Computed values

[rev-vdW-DF2] H2 on Br/Mo(110) at an Br precoverage of 6.2 atoms/nm², surface cell area 1.12 nm²: nearest-neighbour H_ads–Mo_surf distance = 1.92 Å, H–H bond distance in the adsorbate = 0.85 Å